1. Ti2NbRu6Al3 in C2/m, no. 12, neutral Al_{Ti} defect, 24-atom cell, from the pure elements: PET-MAD-S 1.6 (machine-learned potential) formation energy 0.90 eV
2. PtPd4Cu3 in Pmma, no. 51, neutral V_{Cu} defect (site 1 of 3), 32-atom cell, from the pure elements: r2SCAN+SOC (remark: doubtful: it includes the strain energy of another functional's geometry) formation energy 1.49 eV
3. PdAg2GaF6 in P-1, no. 2, neutral He_{i} defect, 30-atom cell, from the pure elements: DFT (PBEsol) formation energy 0.70 eV
4. Hf3Sn2Se5Te5 in P1, neutral Hf vacancy (site 3 of 3), 30-atom cell, from the pure elements: rev-vdW-DF2 (remark: doubtful: it includes the strain energy of another functional's geometry) formation energy 4.35 eV
5. Sc4O in Pm-3m, no. 221, neutral O_{i} defect, 35-atom cell, O-rich: DFT (PBEsol) formation energy -6.27 eV
6. CaLa2Pt2 in P4/mbm, neutral Pt vacancy, 30-atom cell, from the pure elements: hybrid DFT (HSE06) (remark: doubtful: it includes the strain energy of another functional's geometry) formation energy 2.65 eV
7. Ta3MoC2 in P3m1, no. 156, neutral C_{i} defect, 24-atom cell, from the pure elements: PET-OMat-S (machine-learned potential) formation energy -0.13 eV
8. Pd6InSb in P4/mmm, no. 123, neutral V_{Pd} defect (site 2 of 2), 32-atom cell, from the pure elements: SCAN+rVV10 (remark: doubtful: it includes the strain energy of another functional's geometry) formation energy 1.26 eV